Calculated properties

ZrTa7C8 in P2/m, N-on-C substitution (NC) (site 1 of 4), 6.25% N-doped; PBEsol; DOS near E_F (about ±0.4 eV) 0.296 states/eV per atom
Sc2InN3 in C2/m, (100) surface, 9.5 Å film; PBE; VBM depth below vacuum 3.88 eV
BaPtP in P213; PBE+rVV10L; DOS near E_F (about ±0.4 eV) 0.391 states/eV per atom
TaMoCo6 in P-6m2, neutral Co vacancy (VCo) (site 2 of 2), 24-atom cell, μ_i = μ_i(pure element); PBEsol; ΔE_f 2.23 eV
PtNiCuAl3 in P4mm; r2SCAN; a-axis length 2.987 angstrom; c 8.759 angstrom
In2Ga4ScAlO12 in P1; PBEsol; average volume per atom 11.6 Å3/atom
Pd2PtCo3O6(100) in C2/m, 19.0 Å thin film; LDA; DOS near E_F (about ±0.2 eV) 0.356 states/eV per atom
Heusler Co2MnGa(110), 4.0 Å thin film; PBEsol; surface formation energy 2.42 J/m2
RuNiSi4 in P4/mmm; PBE; a-axis length 3.886 angstrom; c 5.667 angstrom
In, (100) film, about 8 Å thick, with Al for the outermost In; PBE (remark: doubtful); DOS near E_F (about ±0.2 eV) 0.463 states/eV per atom
Cd2PCl in R3m; SevenNet-l3i5 (machine-learned potential); average volume per atom 29.6 Å3/atom
SnSi5C6 in P3m1; PW91; calculated maximum bandgap in the neighbourhood of the Fermi energy 0.735 eV; calculated energy of the lowest unoccupied state relative to the highest occupied state 0.735 eV
TaSi2, (0001) film, ~9 Å thick; PBEsol; DOS near E_F (about ±0.2 eV) 0.741 states/eV per atom
SnGeSi(010) in Cm, 8.3 Å slab, dangling bonds saturated with H; PBEsol; VBM depth below vacuum 4.60 eV
AlB2-type YB2 in P6/mmm; PBE (remark: doubtful: it includes the strain energy of another functional's geometry); E_f -0.57 eV atom⁻¹
TiNiCuZn in P4mm; PBE; E_f -0.22 eV atom⁻¹
Si6CN7 in Pm, intermediate pair configuration; PBEsol+D3 (remark: doubtful: it includes the strain energy of another functional's geometry); energy of the pair relative to the two isolated defects 0.007 eV
Ta5NbC3N3(010) in Amm2, 9.1 Å thin film; r2SCAN; surface formation energy 3.37 J/m2
Zn4Se2TeS in I-42m, neutral Ar interstitial (Ar(i)), 32-atom cell, μ_i = μ_i(pure element); r2SCAN; ΔE_f 3.90 eV
Sn4PbGeTe6 in C2/m; PBEsol (remark: doubtful: it includes the strain energy of another functional's geometry); E_f -0.25 eV atom⁻¹
TiGaSb(100) in Fdd2, 4.0 Å thin film; PBE; DOS near E_F (about ±0.2 eV) 0.616 states/eV per atom
tolbachite (CuCl2), Au-on-Cu substitution (AuCu), 16.7% Au-doped; PBE+D3(BJ) (remark: doubtful: the k-mesh, or the interpolation on it, may be too coarse); net magnetic moment of the simulation cell (spin only) 4 μB
Cs2SnPbCl3Br3 in Pm; PW91; effective mass of electrons 0.21 m_0
alpha-Si3N4 in P31c, Ga substituting for Si (site 2 of 2), 1 in 12; PBEsol (remark: doubtful); net magnetic moment of the simulation cell (spin only) 0.499 μB; largest local magnetic moment (spin contribution) 0.117 μB